Computed values

At the r²SCAN level, the (201) ordered Cu2Te2.5Se0.5 surface (Pmmn) shows a surface energy of 0.27 J/m2. At the r2SCAN+rVV10 level, the (130) surface of C49 TiSi2 (Cmcm) shows a surface energy of 1.97 J/m2. According to r²SCAN, the (10-13) surface of AgScSe2 (P-3m1) (remark: perhaps lowered by a distortion) has a surface energy of 0.48 J/m2. At the GGA-PBEsol level, the (211) TiMoRu2 surface (Fm-3m) shows a surface energy of 2.39 J/m2. At the GGA-PBEsol level, the (10-11) AlZr4N3 surface (P63/mmc) shows a surface energy of 2.09 J/m2. At the r²SCAN level, the (110) cubic SrNbO3 surface shows a surface energy of 1.49 J/m2. According to r2SCAN+rVV10, the (20-1) Cd2Sn2SbP3 surface (C2) (remark: may be polar) has a surface energy of 0.78 J/m2. According to r²SCAN, the (331) surface of NiBeP (F-43m) (no spin) has a surface energy of 1.49 J/m2.